Calculated properties

- CaSr3O4 (No. 221), substitutional arsenic on the oxygen site (next to 2 Ca and 4 Sr), substitution level 1/16: DFT (r2SCAN) unit cell dimension a 5.183 Å, average of the 6 shortest interatomic distances from the doping site 2.824 Å, atomic volume change ΔΩ/Ω_0 6.076 %
- Fe7Co2Al3 (Immm): DFT (PBEsol) formation energy from the elements -0.2 eV per atom
- PtCaAs (No. 26), substitutional scandium on the calcium site (next to 4 As and 6 Pt), substitution level 1/8: hybrid DFT (HSE06) substitution energy E_sub 0.1 eV
- MgPb3SnS5 (Cm): GW (G0W0 from r2SCAN) calculated widest band gap in the vicinity of the Fermi level 0.701 eV, calculated occupied-unoccupied gap 0.701 eV
- Ba2CN2Br2(010) (No. 12), 9.2 Å thick layer: DFT (PBEsol) CBM depth below vacuum 1.7 eV
- WVS2Se2 (P3m1): r2SCAN+D3(BJ) DOS within ~0.4 eV of E_F 0.204 states/eV per atom, degree of spin polarisation around E_F -33.69 %, largest local spin magnetic moment μ_spin 0.991 μB
- CoPTe (No. 31): PET-OMat-S (machine-learned potential) cell volume per atom 17 Å³ per atom
- Sc5SiSe4S (C2/m): MACE-MPA-0 (machine-learned potential) polycrystalline shear modulus in the Voigt-Reuss-Hill approximation 47.25 GPa, Young's modulus (Voigt–Reuss–Hill average) 113.3 GPa, highest Γ-point phonon frequency of the simulation cell 341.2 1/cm, mixing enthalpy with respect to C2/m Sc5SiSe5 and C2/m Sc5SiS5 3.485 meV atom⁻¹, ν_H 0.198, longitudinal acoustic velocity (polycrystalline average) 5.475 km s⁻¹